Within HSE06, Sr₂TiSnO₆ (strontium titanium tin oxide) in C2/m, monoclinic is found to have a formation energy from the elements of -2.77 eV atom⁻¹.
Within GGA-PBEsol, Ag₂POF₅ in Imm2, orthorhombic is found to have a formation energy from the elements of -1.73 eV atom⁻¹.
Within GGA-PBEsol, ordered RaBa₀.₅Sr₁.₅Se₃ in Cm, monoclinic (remark: doubtful: it relaxed to a cell whose proportions differ from the given one's by over 8%) is found to have a formation energy from the elements of -2.00 eV atom⁻¹.
MgZnSeTe in Cc was studied in BEEF-vdW, where its formation energy from the elements equals -0.82 eV atom⁻¹.
Within GGA-PBEsol, SnSTe in P-6m2, hexagonal (remark: doubtful: it includes the strain energy of another functional's geometry) is found to have a formation energy from the elements of -0.04 eV atom⁻¹.
Within GGA-PBEsol, HfTa2NbC4 in Pmm2 is found to have a formation energy from the elements of -0.77 eV atom⁻¹.
IrPtCu₂Al₄ intermetallic in Cmm2, orthorhombic was studied in HSE06 (remark: doubtful: it includes the strain energy of another functional's geometry), where its formation energy from the elements equals -0.73 eV atom⁻¹.
GeSc2Se4 in R3m was studied in r2SCAN+rVV10, where its formation energy from the elements equals -1.41 eV atom⁻¹.
Within r²SCAN, ordered Mg₀.₂₅Cd₀.₇₅Se₀.₅Te₀.₅ in Cmm2, orthorhombic is found to have a formation energy from the elements of -0.80 eV atom⁻¹.
ScHf₃Zr₂ intermetallic in P-62m, hexagonal was studied in PBEsol+SOC (remark: doubtful: it includes the strain energy of another functional's geometry), where its formation energy from the elements equals -0.01 eV atom⁻¹.
Ta₃InB (tantalum indium boride) in Pm-3m, cubic was studied in optB88-vdW, where its formation energy from the elements equals 0.05 eV atom⁻¹.
Within PET-MAD-S 1.6 (machine-learned potential), PoAl₂S₄ in I4/m, tetragonal is found to have a formation energy from the elements of -0.94 eV atom⁻¹.